First-principles data

BaCaCu2AsSb in Pmm2, 2 + 2 superlattice by r2SCAN -> formation energy from the elements -0.82 eV per atom
FeCrSiGe in P4/nmm, No. 129, SL with (m, n) = (1, 1) by PBEsol -> cell volume per atom 11.6 A^3/atom
Ru$_{3}$Co$_{3}$Mo$_{4}$Nb$_{2}$ in Pmm2, No. 25, SL with (m, n) = (1, 1) by PBEsol -> formation energy from the elements 0.13 eV per atom
Cu$_{2}$Ni$_{3}$Co$_{3}$ in Pmn2$_{1}$, No. 31, SL with (m, n) = (2, 2) by PBEsol -> formation energy from the elements 0.08 eV per atom